Simulation summary

* stannite-type HgCu2GeS4, silicon substituting for mercury (SiHg), 1 in 4: TM (remark: doubtful: it includes the strain energy of another functional's geometry) substitution energy 0.63 eV
* VNb2Hf2C5 (R3m, no. 160): hybrid DFT (HSE06) density of states within about 0.4 eV of the Fermi level 0.260 states/eV per atom
* CdHgTe2 (Cm): DFT (PBEsol) volume 34.6 Å³ per atom
* Zn2Hg3Te5 (Cm, no. 8), chlorine substituting for tellurium (ClTe) (site 4 of 5), 1 in 15: r2SCAN+D3(BJ) (remark: doubtful) substitution energy 0.40 eV
* Ag4Lu(110) surface (I4/m, no. 87), 9.4 Å film: hybrid DFT (HSE06) (remark: doubtful: it includes the strain energy of another functional's geometry) surface energy 1.14 J/m²
* SrPtSb (P-6m2): DFT (r2SCAN) (remark: doubtful) density of states within about 0.4 eV of the Fermi level 0.434 states/eV per atom
* Bi5Pd6AsSb2 (P1, no. 1), middle pair: DFT (r2SCAN) (remark: doubtful: it includes the strain energy of another functional's geometry) interaction energy of the pair (negative for attraction) -0.161 eV
* Cu2Mg5Ca(100) surface (Immm, no. 71), 10.2 Å film: r2SCAN+rVV10 surface energy 0.95 J/m²
* V2CS2 (P-3m1): rVV10 lowest optical phonon at the zone centre (negative if imaginary) 160.7 cm⁻¹
* GaNi2Si(110) surface (P4/mmm, no. 123), 7.9 Å film: DFT (PBEsol) calculated band gap 0.00 eV
* AgK2Rb3Sb2 (R-3m, no. 166): MACE-MPA-0 (machine-learned potential) formation energy -0.40 eV per atom
* MgY2Zn3Cd (Cm): DFT (r2SCAN) formation energy -0.33 eV per atom
* SrIrGe2 (C2/c), Ca substituting for Sr, 1 in 8: DFT (r2SCAN) substitution energy 0.07 eV
* V2UO6 (P-31m, no. 162): OFR2 net magnetic moment 0.44 μB per atom
* BiNiBa2O6 (I4/mmm, no. 139): DFT (r2SCAN) lattice constant a 5.782 Å, lattice constant c 8.172 Å, density 7.759 g/cm³, mean distance to the nearest neighbour 2.153 Å, mean distance from Ba to its 12 nearest neighbours 2.892 Å
* MgAlNO (Pca21): DD-RSH-CAM calculated widest gap near the Fermi level 5.663 eV, calculated gap between filled and empty levels 5.663 eV
* ScYN2(110) surface (I41/amd, no. 141), 16.6 Å film: DFT (r2SCAN) electron affinity 2.37 eV
* Bi2Sr3 (R-3c, no. 167), selenium substituting for bismuth (SeBi), 1 in 12: hybrid DFT (HSE06) calculated widest gap near the Fermi level 0.556 eV, calculated gap between filled and empty levels 0.000 eV
* Bi2In3Sr2(110) surface (C2/m, no. 12), 14.2 Å film: DFT (r2SCAN) (remark: doubtful: this method may have relaxed the cell to another structure than the given one) work function 3.42 eV
* PtCo(101) surface (P4/nmm, no. 129), 10.0 Å film: hybrid DFT (HSE06) (remark: doubtful: it includes the strain energy of another functional's geometry) surface energy 1.39 J/m²
* Al3Co4Ta(100) surface (I4/mmm, no. 139), 4.1 Å film: r2SCAN+rVV10 density of states within about 0.2 eV of the Fermi level 0.519 states/eV per atom, spin polarisation near the Fermi level -36.28 %, largest spin moment on one atom 1.166 μB
* Bi4AuPd(001) surface (P21/c, no. 14), 10.2 Å film: DFT (r2SCAN) calculated band gap 0.00 eV
* LaMnSiN (P4/nmm), neutral B interstitial, 32-atom cell: hybrid DFT (HSE06) density of states within about 0.4 eV of the Fermi level 0.308 states/eV per atom, spin polarisation near the Fermi level -6.51 %, net spin moment of the cell 20.17 μB, largest spin moment on one atom 3.354 μB
* ZrTi3N2 (Amm2), (010) surface, 10.4 Å film: DFT (r2SCAN) mean distance to the nearest neighbour 2.079 Å, distance between the film's outermost nuclei 9.498 Å, shortest distance between two atoms 1.994 Å
* PuOF(100) surface (P4/nmm, no. 129), 9.8 Å film: DFT (r2SCAN) ionization potential 2.02 eV
* Sn3Se4 (R-3m): rVV10 density of states within about 0.4 eV of the Fermi level 0.516 states/eV per atom
* Nb5TaAs3P3 (Imm2, no. 44), neutral missing tantalum atom (VTa), 48-atom cell: hybrid DFT (HSE06) density of states within about 0.4 eV of the Fermi level 0.256 states/eV per atom
* HfCo2Si2 (I4/mmm, no. 139), calcium substituting for hafnium (CaHf), 1 in 5: BLYP (remark: doubtful: it includes the strain energy of another functional's geometry) substitution energy 0.13 eV
* PdSeO3 (C2/m, no. 12), freestanding sheet, 3 layers: rVV10 hole mass (harmonic mean over directions) 1.841 m_e
* Sn2GeSe3 (P3m1, no. 156), neutral selenium-on-tin antisite (SeSn) (site 2 of 2), 24-atom cell, from the pure elements: DFT (LDA) (remark: doubtful: it includes the strain energy of another functional's geometry) formation energy 1.86 eV
* Ga3NP2(010) surface (Imm2, no. 44), 16.4 Å film: PBEsol+D3(BJ) ionization potential 5.20 eV
* GaY8P3Se4 (R-3m, no. 166), chlorine substituting for selenium (ClSe) (site 2 of 2), 1 in 8: hybrid DFT (HSE06) density of states within about 0.4 eV of the Fermi level 0.269 states/eV per atom